Computed values

trigonal CsSb(PO4)2 (P-3), Tm-for-Sb substitution
functional: HSE06
remark: further charges may be stable; 4f levels left out
trap level Et − Ev (−/2−): 1.60 eV
trap depth Ec − Et (−/2−): 3.64 eV